Q: What does DFT (r2SCAN) give for an O atom (bonded to 1 In, 2 Ga and 1 Zn; 3.37 Å from the defect) at interstitial H (charge -1; as a hydroxyl; nearest metals Zn at 2.4 Å, In at 2.6 Å, In at 2.6 Å, Zn at 2.8 Å and In at 3.2 Å) in amorphous InGaZnO4 (remark: such values missed their lab check; a learned potential made the glass; it may ionize in a larger cell; metals trap two of the electrons, and in HSE06 such forms are almost never as stable as charge +1; includes a lasting rearrangement of the glass)?
A: The C_Q(¹⁷O) is 3.73 MHz and the EFG tensor asymmetry is 0.58.